Calculated properties

Formula; Space group; System; Method; Result
monoclinic O9P2Sn2; C2/m, #12; -; DFT (r2SCAN); bulk modulus 104 GPa
orthorhombic Mg4Se5Zn(010) surface; Cmc21, #36; -; DFT (r2SCAN); surface energy 0.5 J/m2
orthorhombic Ag4BaTe3; Cmcm, #63; -; r2SCAN+rVV10; magnetic moment 0.0 μB/atom
rhombohedral La2PSe; R-3m, #166; -; anisotropic Eliashberg theory in r2SCAN; superconducting temperature by anisotropic Eliashberg theory in r2SCAN 0.0 K
rhombohedral In3Se2; R-3m, #166; -; r2SCAN+rVV10; "mean ε2 of the transitions between bands from 800 to 2500 nm 17.1; mean absorption of a small sphere in water from 700 to 1350 nm 7.3 μm² per μm³; mean absorption of a small sphere in water from 400 to 700 nm 10.8 μm² per μm³"
tetragonal Si2TaTi2; P4/mbm, #127; -; DFT (r2SCAN); formation energy -0.8 eV/atom
rhombohedral B2CsH8K; R-3m, #166; -; DFT (r2SCAN); "shear modulus 7 GPa; Young's modulus 19 GPa"
tetragonal Nb5Si3 (pentaniobium trisilicide); I4/mcm, #140; (411) face; DFT (r2SCAN); work function 4.0 eV
triclinic O12Y4Zr3; P-1, #2; -; hybrid DFT (HSE06); formation energy -3.7 eV/atom
monoclinic As3Mg2PSi2; C2, #5; -; DFT (r2SCAN); "mean linear thermal expansion at 300 K in the full quasi-harmonic approximation by r2SCAN 4.7 10⁻⁶/K; share of the positive part of the expansion at 300 K that modes with a negative Grüneisen parameter cancel, by r2SCAN 22 %"
hexagonal SbSc4Te3; P63/mmc, #194; -; r2SCAN+rVV10; bulk modulus 71 GPa
tetragonal Au4BiMg5; P4/mmm, #123; -; Meep, on r2SCAN; "wire-grid extinction ratio at 193 nm 8.0 dB; wire-grid transmittance at 193 nm 22 %"